First-principles data

According to DD-r2SCAN, a pair made of an interstitial H atom and Hf-site W in ordered Hf0.5Zr0.5O2 (No. 7) (total magnetization (μB): 2 for q = +1, 1 for q = 0, metastable minimum for q = +1) (remark: a lower electronic state was found; such values missed their lab check) has a Franck-Condon photoionization energy for electron release from charge 0 of 5.49 eV.
According to DFT (r2SCAN), Al-site Tc in alpha-Al2O3 (No. 167) (spin state with total moment 1 μB for defect charge -1 and 0 μB for defect charge -2) (remark: a lower electronic state was found; such energies were too low in their lab check) has a Franck-Condon photoionization energy for electron release from charge -2 of 2.35 eV and a vertical emission energy for radiative hole capture at charge state -2 of 4.80 eV.
At the DD-r2SCAN level, a pair made of a C interstitial and C-site Cl in 4H-SiC (at the h site of C, total magnetic moment 1 μ_B for q = 0 and 0 μ_B for q = -1) (remark: it has rearranged away from the named sites; such values missed their lab check) shows a Franck-Condon photoionization energy for electron release from charge -1 of 0.90 eV, a vertical emission energy for radiative hole capture at charge state -1 of 2.60 eV and a vertical absorption energy for exciting a valence band electron to the defect at charge 0 of 3.49 eV.
At the DFT (r2SCAN) level, a pair made of the In vacancy and In-site Mg in bixbyite In2O3 (on In bonded to 6 O at 2.18 Å on average and In bonded to 6 O at 2.19 Å on average, magnetization 4 μB per cell at charge +2 and 3 μB per cell at charge +1) (remark: the same atoms are lower as another defect; one charge would lose its carrier to a band; the host also self-traps holes; such energies were too low in their lab check) shows a vertical absorption energy for exciting a valence band electron to the defect at charge +2 of 0.25 eV.
According to DD-r2SCAN, Ti-site vanadium in anatase TiO2 (No. 141) (spin state with total moment 1 μB for defect charge 0 and 2 μB for defect charge -1) (remark: such values missed their lab check) has a Franck-Condon photoionization energy for electron release from charge -1 of 1.90 eV.
At the hybrid DFT (HSE06) level, Ti-site Tc in antiferrodistortive TiSrO3 (spin state with total moment 3 μB for defect charge 0 and 2 μB for defect charge -1) (remark: depends on the cell's size; may include a distortion of the host itself; such energies were too low in their lab check) shows a Franck-Condon photoionization energy for electron release from charge -1 of 0.77 eV and a vertical emission energy for radiative hole capture at charge state -1 of 2.58 eV.
According to DFT (r2SCAN), Sn on Ga's site next to interstitial H in wurtzite GaN (P63mc) (net spin 0 μB at charge +2 and 1 μB at charge +1, in a metastable form at charge +2) (remark: one charge is never the lowest (negative U); the pair isn't bound at some charges; such energies were too low in their lab check) has a Franck-Condon photoionization energy for electron release from charge +1 of 1.95 eV and a vertical emission energy for radiative hole capture at charge state +1 of 0.42 eV.
At the hybrid DFT (HSE06) level, Sb on Hf's site in HfSiO4 (I41/amd) (net spin 1 μB at charge -4 and 0 μB at charge -5) (remark: one charge is never the lowest (negative U); it has rearranged away from the named sites; an unsure charge correction; such energies were too low in their lab check) shows a Franck-Condon photoionization energy for electron release from charge -5 of 2.05 eV and a vertical emission energy for radiative hole capture at charge state -5 of 5.19 eV.
According to HISS, W on Hf's site next to a vacancy of Hf in monoclinic HfO2 (P21/c) (net spin 0 μB at charge 0 and 1 μB at charge -1) (remark: one charge is never the lowest (negative U); the host also self-traps holes; such values missed their lab check) has a vertical absorption energy for exciting a valence band electron to the defect at charge 0 of 5.10 eV.
According to DD-r2SCAN, B-site Al in h-BN (spin state with total moment 0 μB for defect charge 0 and 1 μB for defect charge -1) (remark: one charge is never the lowest (negative U); such values missed their lab check) has a Franck-Condon photoionization energy for electron release from charge -1 of 2.94 eV and a vertical emission energy for radiative hole capture at charge state -1 of 3.80 eV.
At the DFT (r2SCAN) level, O-site Se in monoclinic Ga2O3 (O site with 3 Ga ligands, mean bond length 1.91 Å, net spin moment 1 μB when the charge is +1 and 0 μB when it is 0) (remark: one charge is never the lowest (negative U); the host also self-traps holes; such energies were too low in their lab check) shows a vertical absorption energy for exciting a valence band electron to the defect at charge +1 of 1.63 eV.
According to DD-r2SCAN, O-site Se in monoclinic ZrO2 (O site with 3 Zr ligands, mean bond length 2.09 Å, net spin moment 0 μB when the charge is 0 and 1 μB when it is -1) (remark: such values missed their lab check) has a Franck-Condon photoionization energy for electron release from charge -1 of 1.43 eV.
At the DFT (r2SCAN) level, O-site C in ZnO (zinc oxide) (spin state with total moment 2 μB for defect charge 0 and 1 μB for defect charge -1) (remark: one charge would lose its carrier to a band; such energies were too low in their lab check) shows a Franck-Condon photoionization energy for electron release from charge -1 of 0.53 eV and a vertical emission energy for radiative hole capture at charge state -1 of 0.73 eV.
According to hybrid DFT (HSE06), Hf on In's site next to W on In's site in InGaZnO4 (P2/m) (with its cations ordered, on the In site with 6 O neighbours at a mean 2.19 Å and the In site with 6 O neighbours at a mean 2.19 Å, net spin 1 μB at charge +3 and 2 μB at charge +2, in a metastable form at charge +3) (remark: the pair isn't bound at some charges; such energies were too low in their lab check) has a Franck-Condon photoionization energy for electron release from charge +2 of 1.62 eV and a vertical emission energy for radiative hole capture at charge state +2 of 1.40 eV.
According to HISS, C on Si's site next to interstitial Fe in diamond cubic Si (Fd-3m) (net spin 3 μB at charge +1 and 2 μB at charge 0, in a metastable form at charge 0) (remark: the pair isn't bound at some charges; such values missed their lab check) has a Franck-Condon photoionization energy for electron release from charge 0 of 0.10 eV, a vertical emission energy for radiative hole capture at charge state 0 of 1.32 eV and a vertical absorption energy for exciting a valence band electron to the defect at charge +1 of 1.41 eV.
According to DD-r2SCAN, Au on Sn's site in rutile SnO2 (P42/mnm) (net spin 1 μB at charge 0 and 2 μB at charge -1) (remark: the spin is unsure; such values missed their lab check) has a Franck-Condon photoionization energy for electron release from charge -1 of 2.16 eV and a vertical emission energy for radiative hole capture at charge state -1 of 1.83 eV.
According to hybrid DFT (HSE06), Y-site Hf in cubic Y2O3 (at the Y site with 6 O neighbors (average distance 2.28 Å), spin moment 1 μB in the 0 charge state and 0 μB in the -1 charge state, with the 0 charge state in a metastable structure) (remark: a lower electronic state was found; such energies were too low in their lab check) has a Franck-Condon photoionization energy for electron release from charge -1 of 1.59 eV.
At the DD-r2SCAN level, N-site S in AlN (aluminum nitride) (spin state with total moment 0 μB for defect charge +1 and 1 μB for defect charge 0) (remark: such values missed their lab check) shows a Franck-Condon photoionization energy for electron release from charge 0 of 2.36 eV and a vertical emission energy for radiative hole capture at charge state 0 of 4.29 eV.
At the hybrid DFT (HSE06) level, La-site Bi in hexagonal La2O3 (total magnetization (μB): 0 for q = 0, 1 for q = -1, metastable minimum for q = 0) (remark: one charge is never the lowest (negative U); such energies were too low in their lab check) shows a Franck-Condon photoionization energy for electron release from charge -1 of 2.66 eV.
According to DD-r2SCAN, a pair made of the O vacancy and Si-site C in low quartz (SiO2) (total magnetization (μB): 0 for q = 0, 1 for q = -1, metastable minimum for q = -1) (remark: such values missed their lab check) has a Franck-Condon photoionization energy for electron release from charge -1 of 3.78 eV and a vertical emission energy for radiative hole capture at charge state -1 of 6.80 eV.
According to DD-r2SCAN, O-site N in rutile GeO2 (total magnetization (μB): 0 for q = +5, 1 for q = +4, metastable minimum for q = +4) (remark: it has rearranged away from the named sites; the same atoms are lower as another defect; an unsure charge correction; such values missed their lab check) has a Franck-Condon photoionization energy for electron release from charge +4 of 3.51 eV and a vertical emission energy for radiative hole capture at charge state +4 of 1.49 eV.